LaSc2S4Cl (space group P4/mmm) by PBE -> elastic modulus C33 76.02 GPa, elastic modulus C44 7.44 GPa, Poisson's ratio (Hill) 0.370, polycrystalline longitudinal sound velocity 5.261 km/s, polycrystalline shear wave velocity 2.387 km/s, θD from elastic constants 261.3 K
Rb2Te (space group P63/mmc), at 6 GPa by GW (G0W0 from PBEsol) -> calculated direct gap Eg,dir 3.538 eV
antiperovskite Sc3SnC, on the lattice of Sc3AlC by r2SCAN -> electronic density of states near the Fermi level (within about 0.2 eV) 0.472 states/eV per atom, G_VRH 90.33 GPa, Hill Young's modulus EH 214.0 GPa, elastic modulus C11 245.4 GPa, elastic modulus C12 46.88 GPa, elastic modulus C44 84.81 GPa
TiO2 (space group P42/mnm), on the lattice of SnO2 by WC -> calculated direct gap Eg,dir 1.434 eV; vs lab value: unstrained TiO2 (rutile, P42/mnm): smallest direct gap = 3.2 eV
ordered Hg0.5Zn0.5S (space group P3m1), at 3 GPa by LDA -> me* 0.07 mₑ
AuCu2 (space group P-3m1), -2% uniaxial strain along [0001] by LDA -> lattice parameter a 2.738 Å, c 6.079 Å, D_calc 13.64 g/cm3, mean nearest-neighbour distance 2.496 Å, minimum distance from Cu to its nearest neighbors 2.420 Å, maximum first-shell Cu–neighbour separation r_max 2.738 Å
B2AlP2Sb (space group P3m1) by MACE-MPA-0 (machine-learned potential) -> E_f 0.0 eV/atom
CdSeO3 (space group Pnma), on the lattice of CdSnO3 by AM05 -> calculated Eg 0.0 eV
PdNiSi4 (space group R-3m) by PBEsol -> D_calc 5.301 g/cm3, mean nearest-neighbour distance 2.365 Å, lattice parameter a 3.938 Å, c 19.41 Å, ⟨dNN⟩ (Pd site, 8-fold coordination) 2.465 Å
CaI2 (space group Pnnm) by PBEsol -> volume 40 Å^3/atom
YScGaN3 (space group P3m1), on the lattice of YScInN3 by PBE -> min. optical phonon freq. at Γ (imag. as negative) -48.58 cm⁻¹, relative permittivity εr (electronic contribution, averaged over directions) 10.04
KNbS3 (space group R3m) by PBE -> min. optical phonon freq. at Γ (imag. as negative) 87.28 cm⁻¹, relative permittivity εr (electronic contribution, averaged over directions) 10.23, directionally averaged long-wavelength refractive index 3.199
Pt2Pd3Ge2Sn3 (space group P3m1) by r2SCAN -> electronic density of states near the Fermi level (within about 0.2 eV) 0.448 states/eV per atom
Cs3YBr6 (space group Fm-3m) by r2SCAN (remark: doubtful) -> harmonic average of the effective mass of holes over crystal directions 2.676 mₑ
ZrSiC2 (space group P63mc) by PET-OMat-S (machine-learned potential) (remark: without LO-TO splitting) -> top zone-centre optical mode 809 cm⁻¹
InBAl2Sb4 (space group Pm) by r2SCAN (remark: doubtful: it includes the strain energy of another functional's geometry) -> E_f 0.0 eV/atom
B2NP (space group R3m), -1% biaxial strain in the (0001) plane by LDA (remark: doubtful: the gap is so narrow that the bands may be crossed or inverted) -> calculated direct gap Eg,dir 1.473 eV
PtNi4 (space group R-3m) by EAM (force field) -> volume 12 Å^3/atom
rock salt SrTe, +1% uniaxial strain along [111] by PBE -> E_strain 0.430 meV per atom, axial stress under uniaxial loading (tensile positive) 0.389 GPa
Mg3Mn (space group Pm-3m) by PBEsol -> electronic density of states near the Fermi level (within about 0.2 eV) 0.742 states/eV per atom, average Fermi velocity 4.651 10⁵ m/s, spin polarisation near the Fermi level -51.87 %, largest single-site spin moment (m_max) 3.568 μB
TaMoS3Se (space group P3m1) by SevenNet-l3i5 (machine-learned potential) (remark: doubtful: it includes the strain energy of another functional's geometry) -> E_f -0.9 eV/atom
Ga3As2Sb (space group P3m1) by PBEsol -> bulk modulus K 61 GPa
NaCr4Co3O12 (space group Im-3) by PBE+U -> lattice parameter a 7.364 Å
LaNiBN (space group P4/nmm), +3% biaxial strain in the (100) plane by PBEsol -> electronic density of states near the Fermi level (within about 0.2 eV) 0.435 states/eV per atom, E_strain 14.03 meV per atom, ⟨σ∥⟩ (tension positive) 5.722 GPa